HSE06 on r2SCAN geometries gives a Ga atom (neighbours O at 1.81, 1.87 and 1.89 Å; nearest metal In at 2.93 Å; 2.34 Å from the defect) with the most spin in its sphere at an O vacancy holding one H (charge 0; as H on metal; the missing O was bonded to 1 In, 1 Ga and 2 Zn; nearest metals Zn at 1.7 Å, In at 2.1 Å, Ga at 2.3 Å, Zn at 2.4 Å and In at 3.4 Å) in amorphous InGaZnO4 (cooled at 270 K/ps) (remark: not checked against measurements; a learned potential made the glass; it may ionize in a larger cell; this method's Ga and In couplings were 30 to 70% too small in two measured radicals; the isotropic part lacks core polarization; this form is never the stable one in HSE06) an a_iso for ⁶⁹Ga of 1466 MHz, a gallium-69 principal hyperfine value of least magnitude of 1407 MHz, a ⁶⁹Ga hyperfine coupling Ayy (intermediate-magnitude principal value) of 1412 MHz and a largest-magnitude principal component of the gallium-69 hyperfine interaction of 1579 MHz. r2SCAN+rVV10 predicts that Ru on free-standing 1L h-BN with a V_B under +4% biaxial strain (tensile) (remark: this method missed its lab check) has a binding energy at the global-minimum site with respect to the free atom, positive if bound of 8.86 eV, a saddle-point energy for permeation relative to the free atom of -7.81 eV, an energy of the Ru atom at its global minimum site, bulk Ru as reference of -2.19 eV, an energy relative to bulk Ru at the transition state for passing through of -1.14 eV, an energy at the global minimum site vs. adatom on the pristine sheet of -7.59 eV and an energy difference between the penetration transition state and an adatom on the pristine sheet, positive if the transition state is higher of -6.54 eV. B2GP-PLYP-D3(BJ)//ωB97X-D3(BJ) predicts that the gas-phase dissociative electron attachment e⁻ + tmeda → (CH3)2NCHCH2N(CH3)2⁻ + H (parent molecule: tetramethylethylenediamine) (remark: not checked against measurements) has a 0 K thermochemical limit for the reaction of 3.83 eV. DFT-LDA gives polar orthorhombic (Pca21) ZrO₂ with Ti on 6.25% of the cation sites (uniform cation-plane-crossing switching path through Pbcm (oxygen crosses), (111) film, ε_biax = -3%, one quasirandom Zr₃₀Ti₂O₆₄ cell) (remark: not checked against measurements) a ferroelectric switching energy barrier of 85.1 meV per formula unit, a ΔE(reversed − initial), same dopant site occupancy of -4.9 meV per formula unit and a ferroelectric polarization Ps along c, half of the total reversal 2P_s of 63.5 μC/cm². HSE predicts that interstitial F in amorphous Ga-Zn oxide (Ga:Zn = 1:2) (at a site where it rests at charge -1 as a fluoride ion, with F bonded to Zn at 1.99 Å, Ga at 2.01 Å, Zn at 2.12 Å, Fermi level at the conduction band minimum, against ½F2) (remark: a learned potential made the glass; not checked against measurements; one site in one model) has an E^f (q = -1) of -3.29 eV. PW6B95-D3(BJ)//ωB97X-D3(BJ) gives the reactant complex of the gas-phase reaction MoOF4 + cyclo[NHSiH2NHSiH2] → MoO(cyclo[NSiH2NHSiH2])F3 + HF (singlet; second reactant: a molecular model of a silazane ring of two Si; surface modeled: silicon nitride) (remark: not checked against measurements; a structure keeps a stray imaginary mode) an enthalpy relative to the separated reactants at 298 K of -77.4 kJ/mol. transition-state theory on r2SCAN+rVV10 gives the reaction RuCp2 → C10H9Ru* + H* (by C-H scission; RuCp2 = bis(cyclopentadienyl)ruthenium) on a-WO₃ surface (4.1 OH nm⁻²) representing the native oxide of tungsten (1.46 nm² surface unit cell, gas-phase pressure of 10 Pa) (remark: this method missed its lab check on sticking probabilities; one patch of a glass that a learned potential made; the product can fall back, so it assumes a further step that takes 1 s; with estimated vibrations) a log10(net TOF / s⁻¹) at 150 °C, without competing reactions of -15.4, a log10(net TOF / s⁻¹) at 250 °C, without competing reactions of -15.0, a log10(net TOF / s⁻¹) at 350 °C, without competing reactions of -14.6 and a log10(net TOF / s⁻¹) at 450 °C, without competing reactions of -14.4. r²SCAN gives HfCo₂Si₂ [I4/mmm] (remark: not checked against measurements) a total Fermi surface area, summed over both spins of 24.0 Å⁻², a vF (Fermi-surface average) of 5.33 ×10⁵ m/s and an electronic density of states at the Fermi energy, N(EF) of 0.397 states/(eV atom).